Computed values

Crystal	Case	Method	Remark	Result
Cu replacing Ga near the interface of an amorphous Al2O3 layer on amorphous InGaZnO4	0.5 Å from interface 2 in a-InGaZnO4, coordinated by 5 O	TASK	one site in one model	Fermi level above the amorphous InGaZnO4 VBM at which charge states 0 and -1 have equal formation energy 1.12 eV
defect complex of an O vacancy and 2 N substituted for 2 adjoining O in the vicinity of the a-SiO2–a-InGaZnO4 interface (structural model 2)	depth in a-InGaZnO4 = 0.5 Å, relative to interface 2	hybrid DFT (HSE06)	one site in one model; a metastable level; involves a charge at which two N have bonded as N2 or its anion; the defect moves or rebonds away from this site; a nearby site is lower; a lower state of another sort isn't counted; includes a wider rearrangement of the stack; an unsure charge correction; this method missed its lab check	Fermi level above the amorphous InGaZnO4 VBM at which charge states +5 and +4 have equal formation energy 1.49 eV